| crystal | case | method | remark | minimum bond distance r_min(Ta–N) [Å] | largest bonded Ta–N distance [Å] | surface–adsorbate Ta–C bond length [Å] |
|---|---|---|---|---|---|---|
| clean, distorted cubic TaN(100) surface | surface Ta atom (bonded to 5 N, and to C of the adsorbate; 0.6 Å below the adsorbate-free surface's top heavy atom; one of 2 alike) beside intact adsorbed acetylacetone (enol), surface concentration Γ = 0.65 nm⁻² | r²SCAN+rVV10 | the thin slab distorts; the surface is metastable, as it has a lower form; at best metastable, as a reacted form is lower | 2.19 | 2.30 | 2.31 |